At the r2SCAN+rVV10 level, In-substituted wurtzite AlN (41.7% cation-site substitution) (0 GPa, Al28In20N48 quasirandom supercell, single configuration) shows a c-axis longitudinal speed of sound under open-circuit conditions of 8.02 km/s. At the ωB97X-D3(BJ) level, gaseous FeCl(CO)4⁻ (singlet, anion of: tetracarbonylchloroiron) shows a ZPVE of 0.953 eV.